Simulation summary

| formula | space group | system | theory | remark | work function φ [eV] | experimental value |
|---|---|---|---|---|---|---|
| (110)-oriented Sc3 Se2 Te2 surface | C2/m, No. 12 | thickness t = 11.1 Å | HSE06 hybrid DFT | - | 4.02 | - |
| Au1 Ca2 Pd1 | - | (010)-oriented slab, ~9 Å thick, indexed on the ordered crystal's axes, outermost Au replaced by Cu | DFT-LDA | - | 2.63 | - |
| Ag1 Mg1 Y2 | - | (110)-oriented slab, thickness ≈ 10 Å | rev-vdW-DF2 | - | 3.71 | - |
| (100)-oriented Al3 Ga1 La1 surface | I4mm, No. 107 | thickness t = 6.4 Å | HSE06 hybrid DFT | - | 4.02 | - |
| (100)-oriented Pt6 Si1 Y2 surface | C2/m, No. 12 | thickness t = 9.3 Å | r2SCAN meta-GGA | - | 4.13 | - |
| (001)-oriented Ge2 Mo1 Si4 Ti2 surface | C222, No. 21 | thickness t = 6.5 Å | HSEsol | - | 3.82 | - |
| (100)-oriented ruthenium oxide surface | C2/m, No. 12 | thickness t = 13.8 Å | DFT (PBEsol) | - | 5.65 | RuO2 (tetragonal, P42/mnm): work function = 5.2 eV |
| Cr2 Nb1 Se6 | - | neutral antisite niobium on the chromium sublattice in a sheet, simulation box of 27 atoms | mBEEF | - | 5.56 | - |
| (100)-oriented Cu5 In1 surface | Cmmm, No. 65 | thickness t = 3.8 Å | r2SCAN+SOC | - | 4.39 | - |
| Ge3 Rh5 | - | (100)-oriented slab, approx. thickness 14 Å, Au instead of the outermost Rh | optPBE-vdW | - | 4.80 | - |
| (100)-oriented As1 La1 Pd1 Rh1 Sb1 surface | P4/nmm, No. 129 | thickness t = 4.5 Å | r2SCAN+SOC | - | 3.84 | - |
| (010)-oriented Mo1 W2 surface | Cmcm, No. 63 | thickness t = 13.3 Å | mTASK | - | 4.15 | - |
| (001)-oriented Cr1 Ni1 P1 surface | Pnma, No. 62 | thickness t = 10.0 Å | DFT (PBEsol) | not the ground state; doubtful | 4.40 | - |
| AgBrCl | P21/m | sheet, 1 layer | DFT-LDA | - | 6.68 | - |
| (100)-oriented As1 Np1 Te1 surface | P4/nmm, No. 129 | thickness t = 8.1 Å | DFT (PBEsol) | - | 3.99 | - |
| VSn3SSe7 | Cm | sheet, 1 layer | rVV10 | - | 5.66 | - |
| Hf1 In2 | - | (010)-oriented slab, approx. thickness 14 Å, Cd instead of the outermost In | r2SCAN meta-GGA | - | 4.20 | - |
| (100)-oriented B2 Ru1 Ti2 surface | P4/mbm, No. 127 | thickness t = 8.7 Å | mBEEF | - | 3.89 | - |
| (010)-oriented C2 Ni1 Pu1 surface | Amm2, No. 38 | thickness t = 6.8 Å | HSE06 hybrid DFT | - | 3.90 | - |
| (100)-oriented Mo6 Nb1 W3 surface | P21/m, No. 11 | thickness t = 14.9 Å | DFT (PBEsol) | - | 3.69 | - |
| (11-20)-oriented Ag3 Ge1 Mg4 surface | R-3m, No. 166 | thickness t = 11.6 Å | r2SCAN meta-GGA | - | 4.02 | - |
| TiCoNiGa | F-43m | (110) surface, 8.2 Å film | DFT (PBEsol) | - | 4.48 | - |
| MgAu2Sn | Fm-3m | (110) surface, 9.5 Å film | HSE06 hybrid DFT | - | 4.32 | - |
| (100)-oriented C1 Ga1 Ti3 surface | P4/mbm, No. 127 | thickness t = 11.6 Å | HISS | - | 2.64 | - |